Computed values

Compound & Method & Remark & Result \\
\hline
amorphous As45Se55 & r2SCAN with HSE06's shift & a learned potential made the glass & refractive index at a wavelength of 1550 nm 2.918 \\
a-Zr-Ca (46 at.% Ca, balance Zr) & r²SCAN & a learned potential made the glass; the alloy has partly unmixed; not converged & Seebeck coefficient α (T = 300 K) 0.9 μV K⁻¹ \\